hexagonal Re (space group P6_3/mmc, no. 194), In_Re at the (0001) I2 stacking fault
functional: DFT-r2SCAN
remark: this method missed its lab check; the reference site may not be converged
change in fault energy per 1% of sites, estimated for a dilute random solid solution: -4.2 mJ/m²

V_O–2F complex near the a-SiO2/a-InGaZnO4 interface in model 2, distance from interface 1 into the amorphous InGaZnO4: 6.6 Å
functional: DFT-HSE06
remark: one site in one model; a nearby site is lower; a lower state of another sort isn't counted; a lower structure may be missing; not checked against measurements
F binding energy, positive when bound, referenced to 2 separate F_i 7.0 Å into a-InGaZnO4, EF at the VBM of a-InGaZnO4: -2.30 eV
energy gained by binding 2 separate interstitial F atoms from 7.0 Å into a-InGaZnO4 (positive if bound), EF at the middle of the a-InGaZnO4 band gap: 3.86 eV

MoI4 + SiH3 → MoI3 + SiH3I (abstraction, gas phase)
functional: r2SCAN-D4//ωB97X-D3(BJ)
remark: the same calculation in ωB97M-V missed its lab check on activation energies
ΔH‡(298 K) from separated reactants on the quartet surface: -42.7 kJ mol⁻¹

non-crystalline Ga-Zn oxide of metal composition Ga:Zn = 2:1, Zn atom (bonded to 6 O at 2.05 to 2.33 Å), pristine, quenched model 1
functional: r2SCAN with semicore states
remark: such values missed their lab check; a learned potential made the glass
⁶⁷Zn quadrupole coupling constant (C_Q): -18.5 MHz